Formula	Functional	Longitudinal piezoelectric e constant maximised over direction [C m⁻²]	Highest longitudinal piezoelectric charge constant d [pC/N]	Highest shear-mode piezoelectric charge coefficient [pC/N]	Unsigned hydrostatic piezo coefficient d<sub>h</sub> [pC/N]	Maximum longitudinal piezoelectric voltage coefficient [mV m/N]	Largest electromechanical coupling k_t² [%]
zincblende MgS	DFT-r2SCAN	0.35	5.4	9.4	0.0	93.4	2.1